First-principles data

| Formula | Theory | Interface energy [J/m²] |
|---|---|---|
| Pb on Ge(111) | r2SCAN | 0.454 |
| Lu deposited on InGaAs₂ (001) | r2SCAN | -3.78 |
| LaSi₂ deposited on Ga₂AsSb (001) | r2SCAN | -0.281 |
| Ag deposited on InAs (110) | r2SCAN | 0.704 |
| ZrGe₂ deposited on InAlP₂ (001) | r2SCAN | -0.0686 |
| Cd deposited on Ga₂AsSb (110) | r2SCAN | 0.468 |
| VSi₂ deposited on AlAs (001) | r2SCAN | 1.95 |
| Cr on Ga2AsSb(110) | r2SCAN | 1.49 |
| NbC deposited on BP (001) | r2SCAN | 1.44 |
| Pt deposited on InAlP₂ (110) | r2SCAN | -1.68 |
| GdSi deposited on Si (110) | r2SCAN | 0.934 |
| Tl deposited on In₂AsP (110) | r2SCAN | 0.504 |